{"formula": "MgCd₃SeS₃", "sg": "R3m, rhombohedral", "xc": "r2SCAN+D3(BJ)-ATM", "E_form [eV per atom]": -1.0}
{"formula": "NaLi₂H₃I₂ClBr₃", "sg": "P1, triclinic", "xc": "PET-OMat-S+D3(BJ) (machine-learned potential)", "θD from the mean sound velocity [K]": 128.2}
{"formula": "ZrSeH₂", "sg": "R3m, rhombohedral", "xc": "HSE", "E_form [eV per atom]": -0.9}
{"formula": "NbTi₂Ru", "sg": "P4/mmm, tetragonal", "xc": "PET-OMat-S (machine-learned potential)", "elastic constant C44 [GPa]": 67.03, "VRH Poisson's ratio": 0.338, "isotropic aggregate VP [km/s]": 5.669, "transverse elastic wave velocity in the polycrystal [km/s]": 2.802, "θD from the mean sound velocity [K]": 370.5}